Calculated properties

aqueous half-reaction [VOF(H2O)4]⁺ + e⁻ ⇌ [VF(OH)2(H2O)3] / r²SCAN-D4/SMD//B3LYP-D4 with no outer waters and a literature proton hydration energy (remark: the same calculation in ωB97M-V/SMD missed its lab check; the method's mean absolute error on like measurements is 0.26 V) / standard electrode potential relative to the standard hydrogen electrode (SHE) -0.23 V
aqueous half-reaction [WO3F(OH)]²⁻ + H2O + e⁻ ⇌ [WO2F(OH)3]³⁻ / r²SCAN-D4/SMD//B3LYP-D4 with 12 explicit outer waters (remark: the method's mean absolute error on like measurements is 0.30 V) / standard electrode potential relative to the standard hydrogen electrode (SHE) -1.79 V
the aqueous half-reaction [TiCl3(H2O)3]⁺ + e⁻ ⇌ [TiCl3(H2O)3] / PBE0-D3(BJ)/SMD//B3LYP-D4 with 12 explicit outer waters (remark: the method's mean absolute error on like measurements is 0.19 V) / standard electrode potential relative to the standard hydrogen electrode (SHE) 0.57 V
single-electron reduction of the dication [Cu(C6H15NO3)(H2O)]²⁺ to the monocation [Cu(C6H15NO3)(H2O)]⁺ in aqueous solution, ligand, in any protonation state: triethanolamine / PBE0-D3(BJ)/SMD//B3LYP-D4 with no outer waters and a literature proton hydration energy (remark: the same calculation in ωB97M-V/SMD missed its lab check; the method's mean absolute error on like measurements is 0.38 V; a structure keeps a stray imaginary mode) / standard electrode potential relative to the standard hydrogen electrode (SHE) 0.14 V
[VF5(H2O)]/[VF5(H2O)]⁻ couple in aqueous solution / LC-ωPBE-D3(BJ)/SMD//B3LYP-D4 with no outer waters and a literature proton hydration energy (remark: the same calculation in ωB97M-V/SMD missed its lab check; the method's mean absolute error on like measurements is 0.44 V) / standard electrode potential relative to the standard hydrogen electrode (SHE) 2.43 V
aqueous half-reaction [WOF2(OH)2]⁻ + H2O + e⁻ ⇌ [WF2(OH)4]²⁻ / ωB97M-V/SMD//B3LYP-D4 with 12 explicit outer waters (remark: the method's mean absolute error on like measurements is 0.19 V) / standard electrode potential relative to the standard hydrogen electrode (SHE) -1.13 V
single-electron reduction of the [WOF4(OH)]⁻ monoanion to the [WOF4(OH)]²⁻ dianion in aqueous solution / ωB97M-V/C-PCM//B3LYP-D4 with no outer waters and a literature proton hydration energy (remark: the same calculation in ωB97M-V/SMD missed its lab check) / standard electrode potential relative to the standard hydrogen electrode (SHE) -0.59 V
aqueous half-reaction [TiOCl4]²⁻ + H2O + H⁺ + e⁻ ⇌ [TiCl4(OH)(H2O)]²⁻ / ωB97M-V/C-PCM//B3LYP-D4 with no outer waters (remark: the same calculation in ωB97M-V/SMD missed its lab check) / standard electrode potential relative to the standard hydrogen electrode (SHE) 0.16 V
aqueous reduction reaction [WOF(OH)3]⁻ + H2O + H⁺ + e⁻ ⟶ [WF(OH)4(H2O)]⁻ / ωB97M-V/C-PCM//B3LYP-D4 with no outer waters (remark: the same calculation in ωB97M-V/SMD missed its lab check) / standard electrode potential relative to the standard hydrogen electrode (SHE) -1.17 V
aqueous half-reaction [Fe(C10H12N2O8)(H2O)]⁻ + e⁻ ⇌ [Fe(C10H12N2O8)]²⁻ + H2O, ligand, in any protonation state: ethylenediaminetetraacetate / ωB97M-V/SMD//B3LYP-D4 with 12 explicit outer waters (remark: the method's mean absolute error on like measurements is 0.19 V) / standard electrode potential relative to the standard hydrogen electrode (SHE) 0.19 V
reduction [Sn(HPO4)(OH)3(H2O)2]⁻ + 2 H⁺ + 2 e⁻ → [Sn(HPO4)(OH)(H2O)]⁻ + 3 H2O in aqueous solution, ligand, in any protonation state: phosphate / PBE0-D3(BJ)/SMD//B3LYP-D4 with 12 explicit outer waters (remark: the method's mean absolute error on like measurements is 0.19 V) / standard electrode potential relative to the standard hydrogen electrode (SHE) 0.19 V
reduction half-reaction of [GeF2(OH)4]²⁻ in aqueous solution, [GeF2(OH)4]²⁻ + 2 H⁺ + 2 e⁻ → [GeOF2]²⁻ + 3 H2O / ωB97M-V/SMD//B3LYP-D4 with 12 explicit outer waters plus a DLPNO-CCSD(T) correction found without them (remark: the method's mean absolute error on like measurements is 0.08 V) / standard electrode potential relative to the standard hydrogen electrode (SHE) -0.22 V
aqueous reduction reaction [VOF3(H2O)]⁻ + H2O + H⁺ + e⁻ ⟶ [VF3(OH)(H2O)2]⁻ / PBE0-D3(BJ)/SMD//B3LYP-D4 with no outer waters (remark: the same calculation in ωB97M-V/SMD missed its lab check; the method's mean absolute error on like measurements is 0.38 V) / standard electrode potential relative to the standard hydrogen electrode (SHE) 0.05 V
the aqueous half-reaction [TeO2F3(OH)]²⁻ + 2 H⁺ + 2 e⁻ ⇌ [TeOF3(OH)]²⁻ + H2O / DLPNO-CCSD(T)/CBS//B3LYP-D4 plus ωB97M-V/SMD solvation with no outer waters (remark: the same calculation in ωB97M-V/SMD missed its lab check; the method's mean absolute error on like measurements is 0.29 V) / standard electrode potential relative to the standard hydrogen electrode (SHE) 0.95 V
the aqueous half-reaction [TiOF4]²⁻ + H2O + H⁺ + e⁻ ⇌ [TiF4(OH)(H2O)]²⁻ / ωB97M-V/SMD//B3LYP-D4 with 12 explicit outer waters (remark: the method's mean absolute error on like measurements is 0.19 V) / standard electrode potential relative to the standard hydrogen electrode (SHE) -0.08 V
the aqueous half-reaction [Cu(C6H5O)(H2O)5]⁺ + e⁻ ⇌ [Cu(C6H5O)(H2O)2] + 3 H2O, ligand, in any protonation state: phenolate / ωB97M-V/SMD//B3LYP-D4 with 12 explicit outer waters (remark: the method's mean absolute error on like measurements is 0.19 V) / standard electrode potential relative to the standard hydrogen electrode (SHE) 0.02 V
aqueous half-reaction [Cu(NH3)5(H2O)]³⁺ + e⁻ ⇌ [Cu(NH3)5]²⁺ + H2O / r²SCAN-D4/SMD//B3LYP-D4 with no outer waters and a literature proton hydration energy (remark: the same calculation in ωB97M-V/SMD missed its lab check; the method's mean absolute error on like measurements is 0.26 V) / standard electrode potential relative to the standard hydrogen electrode (SHE) 1.60 V
[VOF2(H2O)3]/[VF2(OH)2(H2O)2]⁻ redox pair in water / ωB97M-V/C-PCM//B3LYP-D4 with no outer waters and a literature proton hydration energy (remark: the same calculation in ωB97M-V/SMD missed its lab check) / standard electrode potential relative to the standard hydrogen electrode (SHE) -0.08 V
reduction of [PtCl(OH)3(H2O)2] to [PtCl(OH)3]²⁻ in aqueous solution, taking up 2 e⁻ and releasing 2 H2O / PBE0-D3(BJ)/SMD//B3LYP-D4 with 12 explicit outer waters (remark: the method's mean absolute error on like measurements is 0.19 V) / standard electrode potential relative to the standard hydrogen electrode (SHE) 0.56 V
2-electron reduction of aqueous [AsO3(C6H5O2)]²⁻, with uptake of 2 H⁺, to [AsO(C6H4O2)(OH)]²⁻ and H2O, ligand, in any protonation state: catecholate / r²SCAN-D4/SMD//B3LYP-D4 with 12 explicit outer waters (remark: the method's mean absolute error on like measurements is 0.30 V) / standard electrode potential relative to the standard hydrogen electrode (SHE) 0.31 V
aqueous half-reaction [TiCl3(OH)(H2O)2] + H⁺ + e⁻ ⇌ [TiCl3(H2O)3] / PBE0-D3(BJ)/SMD//B3LYP-D4 with no outer waters (remark: the same calculation in ωB97M-V/SMD missed its lab check; the method's mean absolute error on like measurements is 0.38 V) / standard electrode potential relative to the standard hydrogen electrode (SHE) 0.26 V
aqueous [GeF2(OH)2(H2O)2] + 2 H⁺ + 2 e⁻ ⇌ [GeF2(H2O)] + 3 H2O / ωB97M-V/C-PCM//B3LYP-D4 with no outer waters (remark: the same calculation in ωB97M-V/SMD missed its lab check) / standard electrode potential relative to the standard hydrogen electrode (SHE) 0.04 V